crystal, functional, remark, "ordinary RH (295 K, B → 0) [×10⁻¹⁰ m³/C]", Hall mobility limited by electron-phonon scattering at T = 295 K [cm²/(V s)]
fluorite-type PtIn2, PBEsol + Boltzmann transport with electron-phonon scattering, the same calculation in r2SCAN missed its lab check on Hall coefficients for a constant mean free path, 1.59, 29